First-principles data

TaNbRu4Pt2 (I4/mmm)
functional: GGA-PBEsol
E_form: -0.4 eV/atom

Ag2In (R3m)
functional: r2SCAN+D3(BJ)-ATM
density of states N(E) averaged over approximately EF ± 0.2 eV: 0.318 states/eV per atom
direction-averaged Drude plasma frequency: 8.182 eV
unscreened plasma energy in the basal plane: 8.122 eV
unscreened plasma frequency along c: 8.300 eV
ρ0λ averaged over transport directions: 9.801 10⁻¹⁶ Ω m²
in-plane ρλ product: 9.591 10⁻¹⁶ Ω m²